DFT results

With HSE06, we obtain for Ag on Be's site in wurtzite BeO (P63mc) a r_min(Ag–O), charge state q = +2 of 1.95 Å, a Δr(Ag) from the lattice site, q = +2 of 0.26 Å, a r_min(Ag–O), charge state q = +1 of 1.94 Å, a Δr(Ag) from the lattice site, q = +1 of 0.21 Å, a r_min(Ag–O), charge state q = 0 of 2.00 Å and a Δr(Ag) from the lattice site, q = 0 of 0.09 Å. Calculations on an Ag_Nb center in ζ-Nb₂O₅ with DD-RSH-CAM yield a r_min(Ag–O), charge state q = +6 of 2.04 Å, a Δr(Ag) from the lattice site, q = +6 of 0.11 Å, a r_min(Ag–O), charge state q = +5 of 2.04 Å, a Δr(Ag) from the lattice site, q = +5 of 0.17 Å, a r_min(Ag–O), charge state q = +1 of 2.01 Å and a Δr(Ag) from the lattice site, q = +1 of 0.42 Å.